Simulation summary

gaseous SiMe3Cl, name: chlorotrimethylsilane by ωB97M-V without VV10//ωB97X-D3(BJ) => μ<sub>tot</sub> 2.20 D
gaseous SiH2(SMe2), name: (dimethyl sulfide)dihydridosilicon by ωB97M-V without VV10//ωB97X-D3(BJ) => μ<sub>tot</sub> 4.66 D
gaseous CF3SH, name: trifluoromethanethiol by ωB97M-V without VV10//ωB97X-D3(BJ) => μ<sub>tot</sub> 1.53 D
isolated neutral K–Bi diatomic system, lowest electronic state found, positive if the Bi end is positive by scalar-relativistic r²SCAN => dipole moment at a separation of 0.3 Å 3.49 D, dipole moment at a separation of 0.35 Å 3.50 D, dipole moment at a separation of 0.4 Å 0.39 D, dipole moment at a separation of 0.45 Å -2.06 D, dipole moment at a separation of 0.5 Å -2.56 D, dipole moment at a separation of 0.6 Å -3.67 D